Calculated properties

At the r2SCAN meta-GGA level, monoclinic TiMo3Co3NiSi4 (Pm) shows a G-modulus of 154 GPa and a modulus of elasticity in tension of 386 GPa.